First-principles data

Compound  Symmetry  Case  Method  Remark  Result
Fe3Pt2  I4/mmm  -  r2SCAN  -  lowest antisite pair formation energy 0.32 eV
ordered Mg0.75Hg0.25Te  P-43m  (100) facet  r2SCAN+rVV10  -  specific surface energy 0.55 J/m^2
InHf4N3  P63/mmc  (0001) facet  RPBE  -  E_ads(O) from RPBE -2.93 eV; E_ads(C) from RPBE 1.35 eV; difference in energy of adsorption (C minus O) at the GGA-RPBE level 4.28 eV
Ni3Pt2  P-1  (20-1) surface  r2SCAN  -  specific surface energy 1.81 J/m^2
Sr4Sn11WO16  P1  -  r2SCAN  -  B0 37 GPa
LaTiSbO6  P312  -  r2SCAN  -  magnetic moment per atom 0.00 Bohr magnetons per atom
Ta2S  P4/nmm  no spin  r2SCAN+rVV10  -  calculated density 12.90 g/cm³; cohesion energy 7.28 eV atom⁻¹; density of states at the Fermi level 0.612 per eV per atom
Ta3Ru4Cu  Pmmm  (010) facet  r2SCAN  -  specific surface energy 2.65 J/m^2
Ba3Fe3Ge2NbO14  P321  -  r2SCANh  -  formation enthalpy -2.45 eV atom⁻¹
ZnS  P63mc  (11-21) surface  r2SCAN+rVV10  -  specific surface energy 0.74 J/m^2
Ni2Ir  Immm  (015) facet  r2SCAN  -  specific surface energy 2.28 J/m^2
mercury(II) molybdate  C2/c  -  HSE06  -  calculated energy band gap 3.82 eV
ZrSnO4  P2/c  -  derived from HSE06, and from the study of doping limits (r2SCAN, against HSE06's band edges)  -  energy span from the hole-doping limit to the electron-doping limit 3.48 eV
TiWB2  Amm2  (111) surface, slab: large  RPBE  -  E_ads(F) from RPBE -1.343 eV
OsAsSe  P21/c  start: r²SCAN  G0W0 from r2SCAN  -  smallest vertical quasi-particle gap at the G₀W₀ level with an r²SCAN reference 1.56 eV; direct QP gap minus fundamental QP gap (G_0W_0 from r2SCAN) 0.23 eV
LiRh2Si2  P4/mbm  (211) facet  PBEsol  -  work function 4.47 eV
Sr3SbBO3  P63/mmc  -  HSE06  -  calculated energy band gap 2.92 eV
Nb4N5  I4/m  interstitial O  r2SCAN  -  excess volume of the cell with one added O atom over the pristine cell 8.7 Å³; change in total magnetization of the cell upon insertion of one O atom 0.00 Bohr magnetons
Y4InTe3  Cmmm  -  r2SCAN  -  calculated density 5.94 g/cm³; energy relative to the most stable decomposition products 17 meV atom⁻¹; cohesion energy 4.54 eV atom⁻¹; density of states at the Fermi level 0.39 per eV per atom
Bi4GeS7  P-3m1  Bi vacancy  the study of a defect in DD-RSH-CAM (in r2SCAN+rVV10's lattice)  -  DD-RSH-CAM donor transition level below the conduction band minimum 0.20 eV; defect acceptor level above the VBM (DD-RSH-CAM) 0.84 eV; depth of the deepest CTL from the closest band edge (DD-RSH-CAM functional) 0.20 eV
Bi24PdTe23Se24  P1  (01-1) facet  r2SCAN+rVV10  may be polar  specific surface energy 0.32 J/m^2
Gd2USe5  Pnma  -  r2SCAN  the magnetic order is undecided  largest atomic magnetic moment 7.01 Bohr magnetons; saturation magnetization 0.00 T; E(lowest non-FM order) − E(FM) -2 meV per magnetic atom
Ni5Pd3  P4/mmm  -  r2SCAN  -  mean atomic volume 12.3 Å^3/atom
petedunnite (CaZnSi2O6)  C2/c  -  G0W0 with spin-orbit coupling  -  calculated energy band gap 7.34 eV